When the random-alloy phase of ScGe1−xGax (x = 0.767) [No. 63] is calculated with r²SCAN, the volume is 20 Å³ per atom.
When Cs_Tm in rhombohedral CsTmS2 [No. 166] is calculated with r²SCAN+rVV10 with HSE06 band edges (remark: further charges may be stable), the emission width at 300 K (electron capture at charge -1) is 0.40 eV.
When Va_N in monoclinic Hf3O3N2 [No. 8] (2a position with (x, y, z) = (0.16, 0, 0.51)) is calculated with r²SCAN with HSE06 band edges (remark: further charges may be stable), the transition level above valence band (0/-1) is 3.90 eV, the transition level below conduction band (0/-1) is 0.53 eV, the transition level above valence band (-1/-2) is 4.21 eV and the transition level below conduction band (-1/-2) is 0.22 eV.
We ran r²SCAN+U on the (10-10) facet of trigonal BiCoSeO6 [No. 163] (top layer half a layer of Bi2O4, then CoSe) and found that its surface energy is 1.0 J/m².
When Zr_Y in cubic Y3Au3Bi4 [No. 220] is calculated with r²SCAN+rVV10 with HSE06 band edges, the transition level above valence band (+1/0) is 0.74 eV and the transition level below conduction band (+1/0) is 0.00 eV.
We ran r²SCAN+U on the (001) facet of monoclinic NaLaNiWO6 [No. 11] (top layer half a layer of Na2O2, then WO2, from the bulk band edges) and found that its electron affinity is 1.9 eV.
We ran r²SCAN on the (110) facet of tetragonal Ca5MgZn2 [No. 140] (top layer 2 Ca, then Ca2Mg2) and found that its work function is 3.1 eV.
We ran r²SCAN on a dilute solid solution of niobium in monoclinic Ca4Ni3C5 [No. 12] (remark: it replaces Ni) and found that its heat of solution at saturation is 2.10 eV and its change of volume is 14.7 Å³ per solute atom.
We ran r²SCAN on the (10-11) facet of hexagonal Hf5Al3N [No. 193] (top layer HfAl, then HfAl and HfAl and, on the other side, top layer Hf, then N) and found that its mean surface energy is 2.08 J/m² and its mean tensile surface stress averaged over directions is 1.1 N/m.
We ran HSE on the (210) surface of YCrWO6 [Pna21] (ending in O (out of 7 O) over 3 O, O, YW, Cr, CrW, 6 O (out of 7 O) and O, from the bulk band edges) and found that its ionization energy is 7.0 eV.
When LaI2F [P63/mmc] is calculated with r²SCAN+rVV10, the energy above hull is 0.0 meV/atom, the cohesive energy is 4.73 eV/atom, the density is 5.49 g/cm³ and the formation energy with spin-orbit coupling is -2.717 eV/atom.
We ran r²SCAN with HSE06 band edges on Pb on Bi's site in Bi2In4S9 [P-3c1] (in the growth that favours it most) and found that its formation energy with Fermi level at valence band top (charge -1) is 1.31 eV.
We ran r²SCAN on the (110) facet of tetragonal ErCu4Al8 [No. 139] (top layer half a layer of Al, then 2 Al and 2 Cu) and found that its work function is 4.4 eV.
When interstitial iron (Fe_i) diffusion in zinc-blende BN (net charge 0, unpaired electrons: 2) is calculated with RPA+ on r²SCAN's orbitals (remark: this method missed its lab check), the migration barrier (in all three dimensions) is 0.99 eV.
We ran HSE on Ni_Li in orthorhombic LiTaO3 [No. 62] and found that its transition level above valence band (+3/+2) is 0.49 eV, its transition level below conduction band (+3/+2) is 3.75 eV, its transition level above valence band (+2/+1) is 1.05 eV, its transition level below conduction band (+2/+1) is 3.19 eV, its transition level above valence band (+1/0) is 4.22 eV and its transition level below conduction band (+1/0) is 0.02 eV.
When Si_Ge in rutile GeO2 [No. 136] (optimal growth conditions for forming the defect) is calculated with r²SCAN with HSE06 band edges, the formation energy with Fermi level in mid gap is 0.61 eV.
When Si_Al in orthorhombic SrAl2Se4 [No. 66] (optimal growth conditions for forming the defect) is calculated with r²SCAN+rVV10 with HSE06 band edges (remark: further charges may be stable), the formation energy with Fermi level at valence band top (charge +1) is -1.42 eV, the formation energy with Fermi level at valence band top (charge 0) is 1.41 eV, the formation energy with Fermi level at valence band top (charge -1) is 4.29 eV, the formation energy with Fermi level at valence band top (charge -2) is 8.14 eV and the formation energy with Fermi level at valence band top (charge -3) is 11.80 eV.
We ran r²SCAN on the (100) facet of orthorhombic BaCuV2O7 [No. 62] (top layer O, then O and V) and found that its filled surface states above valence top is 0.36 eV and its tensile surface stress averaged over directions is 0.1 N/m.
When the (0001) facet of hexagonal TmCo3B2 [No. 191] (top layer half a layer of Co, then TmB2) is calculated with r²SCAN, the tensile surface stress averaged over directions is 1.1 N/m.
When monoclinic Rh2VTe6 [No. 12] is calculated with r²SCAN+rVV10, the theoretical layer band gap is 0.13 eV, the theoretical layer least direct gap is 0.18 eV and the theoretical layer band gap with spin-orbit coupling is 0.13 eV.
When monoclinic CuMn3(PO4)4 [No. 6] is calculated with r²SCAN+U, the magnetic moment is 0.4 μB per atom.
We ran r²SCAN with HSE06 band edges on Va_Se in triclinic RuMo2Se4 [No. 2] (2i, frac. coords. 0.28 0.79 0.78, growth conditions minimizing the defect's E_form) and found that its formation energy with Fermi level at valence band top (charge +1) is 1.73 eV and its formation energy with Fermi level at valence band top (charge 0) is 1.69 eV.
When the (100) facet of monoclinic Mn3Pd7 [No. 12] (top layer Pd, then Mn) is calculated with r²SCAN, the work function is 4.3 eV.
When Zn_Ge in LiNbO3-type ZnGeO3 is calculated with r²SCAN with HSE06 band edges (remark: further charges may be stable), the transition level above valence band (-1/-2) is 1.36 eV and the transition level below conduction band (-1/-2) is 2.32 eV.